DFT results

## 8-cation-layer unsupported (100) slab of anatase TiO2 (space group I41/amd), unpassivated
r²SCAN+rVV10 results
remark: not checked against measurements
in-plane surface stress τ in the direction of the 3.77 Å cell vector (positive in tension): 2.41 N/m
surface stress perpendicular to the 3.77 Å cell edge (tensile positive): 1.10 N/m
absolute shear surface stress along the 3.77 Å lattice vector: 0.00 N/m